Calculated properties

1. HfWSi4 (Amm2): DFT (PBE) density 8.626 g/cm^3, average nearest-neighbour interatomic distance 2.599 Å, a-axis length 3.955 Å, b lattice parameter 3.449 Å, lattice parameter c 13.40 Å, avg. NN distance at the Hf site (10 neighbors) 2.783 Å
2. zinc-blende ZnSe (F-43m), +2% uniaxial strain along [111], other dimensions held: DFT (PBEsol) (remark: doubtful) ⟨ε_∞⟩ 7.517, long-wavelength refractive index n_∞ averaged over polarisation directions 2.742 [experimental value: unstrained ZnSe (F-43m): refractive index = 2.41 (mid-infrared); unstrained ZnSe (cubic, F-43m): electronic permittivity = 5.9]
3. PtPd3Ni2Si3 (Amm2), +2% uniaxial strain along [001]: DFT (PBEsol) a-axis length 3.481 Å, b lattice parameter 10.54 Å, lattice parameter c 6.398 Å, density 10.13 g/cm^3, average nearest-neighbour interatomic distance 2.359 Å, shortest Pt–neighbor distance in the first coordination shell 2.380 Å
4. Nb1 Si2 Zr1 (Pm, #6): MACE-MPA-0 (machine-learned potential) VRH shear modulus G 97.77 GPa, Hill Young's modulus E_H 246.0 GPa, Poisson's ratio (Hill) 0.258, v_L (polycrystal) 7.035 km/s, transverse acoustic velocity v_T in polycrystalline form 4.017 km/s, elastic Debye temperature θ_D 522.4 K
5. C2 Ge2 Si3 Sn1 (Cm, #8), biaxial ε_∥ = -0.5%, (010) plane: PET-OMAD-S (machine-learned potential) volume 15.7 A^3/atom
6. Ba1 O6 Pb1 Ti2 (Pm, #6), biaxial ε_∥ = -0.5%, (001) plane: DFT (PBE) computed energy gap 1.86 eV
7. Ge2Al2Te5 (P-3m1): rVV10 heat of formation -0.21 eV per atom
8. Al8 Co3 Cu3 Pt2 (Pmm2, #25), biaxial ε_∥ = +1.2%, (001) plane: DFT (PBEsol) net spin moment 0.05 μB/atom
9. B1 TaC: optB86b-vdW density of states at the Fermi energy 0.322 states/eV per atom, mean Fermi speed 9.504 10⁵ m/s
10. O6 Pb2 Ti1 Zr1 (Pmm2, #25), biaxial ε_∥ = -1.5%, (001) plane: DFT (PBEsol) a-axis length 3.948 Å, b lattice parameter 7.815 Å, lattice parameter c 4.400 Å, density 7.945 g/cm^3, average nearest-neighbour interatomic distance 2.024 Å, shortest O–neighbor distance in the first coordination shell 1.754 Å
11. Ga1 N2 Sc1 (P3m1, #156), +3% biaxial strain parallel to (11-20), zero out-of-plane strain: DFT (PBE) average nearest-neighbour interatomic distance 2.042 Å, shortest Sc–neighbor distance in the first coordination shell 2.089 Å, longest Sc–neighbour distance in the first coordination sphere 2.198 Å
12. Al1 Cu2 In1 O4 (P-3m1, #164): DFT (PBE) volume 12.2 A^3/atom
13. Pb2Ge2Se3Te3 (Cm), +3% biaxial strain in the (001) plane: DFT-LDA DOS near E_F (about ±0.2 eV) 0.493 states/eV per atom, E(ε) − E(0) 4.942 meV/atom, average in-plane stress (σ_xx + σ_yy)/2 (tensile > 0) 0.935 GPa
14. S2 Zr1 (P21/c, #14), biaxial ε_∥ = -1.6%, (010) plane: DFT (PBEsol) volume 19.4 A^3/atom
15. Cd1 Se2 Zn1 (P-4m2, #115): PET-OMAD-S (machine-learned potential) volume 25.1 A^3/atom
16. Cr4 O9 Sb2 (Pbam, #55): PBE+U highest spin moment of any atom 3.080 Bohr magnetons